First-principles data

PET-MAD-S 1.6 (machine-learned potential) run on Sc4SbTeSeS (space group P2/m) finished: formation energy = -1.59 eV atom⁻¹
DFT-PBEsol run on Mn2CoBi3S6 (space group C2/m) finished: formation energy = -0.44 eV atom⁻¹
DFT-PBEsol run on Ru3RhPt2 (space group P3m1) finished: formation energy = 0.00 eV atom⁻¹
AM05 run on Sr2Bi2Cu2S4TeSe (space group Amm2) (remark: doubtful: it includes the strain energy of another functional's geometry) finished: formation energy = -0.79 eV atom⁻¹
DFT (LDA) run on Sc3GeTe2 (space group Fddd) (remark: doubtful: it includes the strain energy of another functional's geometry) finished: formation energy = -1.19 eV atom⁻¹
DFT (r2SCAN) run on CaMg2Zn9 (space group C2/m) finished: formation energy = -0.21 eV atom⁻¹
revTPSS run on Cs2KMoBr6 (space group Fm-3m) (remark: doubtful: it includes the strain energy of another functional's geometry) finished: formation energy = -1.41 eV atom⁻¹
MS1 run on GdNi4As2 (space group P4_2/mnm) (remark: doubtful: it includes the strain energy of another functional's geometry) finished: formation energy = -0.62 eV atom⁻¹
hybrid DFT (HSE06) run on chalcopyrite CuAlSe2 finished: formation energy = -0.82 eV atom⁻¹
DFT-PBEsol run on In3AlSb4 (space group Amm2) finished: formation energy = -0.07 eV atom⁻¹
DFT-PBEsol run on Mg4N2HF (space group Imma) finished: formation energy = -1.15 eV atom⁻¹
hybrid DFT (HSE06) run on CaTi2Ir3 (space group P4/mmm) (remark: doubtful: it includes the strain energy of another functional's geometry) finished: formation energy = -0.87 eV atom⁻¹
hybrid DFT (HSE06) run on Mn2RuSn (space group F-43m) (remark: doubtful: it includes the strain energy of another functional's geometry) finished: formation energy = -0.02 eV atom⁻¹
DFT (r2SCAN) run on VIr8 (space group I4/mmm) finished: formation energy = -0.22 eV atom⁻¹
hybrid DFT (HSE06) run on V2PdAu5 (space group I4/mmm) (remark: doubtful: it includes the strain energy of another functional's geometry) finished: formation energy = -0.21 eV atom⁻¹
r²SCAN+rVV10 run on SrAuAl (space group Pnma) (remark: doubtful: it includes the strain energy of another functional's geometry) finished: formation energy = -0.65 eV atom⁻¹
r²SCAN+rVV10 run on Sr2Sc2Ag2Te3Se3 (space group Amm2) (remark: doubtful: it includes the strain energy of another functional's geometry) finished: formation energy = -1.43 eV atom⁻¹
rSCAN run on BaSbO3 (space group R-3) (remark: doubtful: it includes the strain energy of another functional's geometry) finished: formation energy = -2.28 eV atom⁻¹
BEEF-vdW run on ZrTi2WC4 (space group C2/m) finished: formation energy = -0.66 eV atom⁻¹
hybrid DFT (HSE06) run on YTi2Ni9 (space group R-3m) finished: formation energy = -0.22 eV atom⁻¹
OFR2 run on ScRh2Pt (space group P4/mmm) (remark: doubtful: it includes the strain energy of another functional's geometry) finished: formation energy = -0.78 eV atom⁻¹
SevenNet-l3i5 (machine-learned potential) run on LiScRu2O6 (space group Pmc2_1) finished: formation energy = -1.72 eV atom⁻¹
r²SCAN-L run on Hf3Cu4Si2 (space group P-62m) finished: formation energy = -0.47 eV atom⁻¹
SOGGA run on Co2Ge (space group Pnma) (remark: doubtful: it includes the strain energy of another functional's geometry) finished: formation energy = -0.26 eV atom⁻¹
DFT (r2SCAN) run on K2Po (space group Fm-3m) finished: formation energy = -1.10 eV atom⁻¹
r²SCAN+rVV10 run on TiRu2Ni2Al3 (space group Amm2) finished: formation energy = -0.73 eV atom⁻¹
hybrid DFT (HSE06) run on ZnMoO4 (space group P2/c) finished: formation energy = -1.79 eV atom⁻¹ [experiment: ZnMoO4 (P-1): formation enthalpy = -1139.7 kJ/mol, or -1.9687 eV/atom]
hybrid DFT (HSE06) run on Sc6GeTe4S (space group C2/m) finished: formation energy = -1.37 eV atom⁻¹
DFT-PBEsol run on WZnAl2 (space group I-4m2) finished: formation energy = -0.09 eV atom⁻¹
PET-OMat-S (machine-learned potential) run on Ti2RhPtGa2 (space group P-6m2) finished: formation energy = -0.76 eV atom⁻¹
optB88-vdW run on SrZnO2 (space group Cmcm) finished: formation energy = -2.38 eV atom⁻¹
hybrid DFT (HSE06) run on Sn3Pb (space group I-42d) finished: formation energy = 0.12 eV atom⁻¹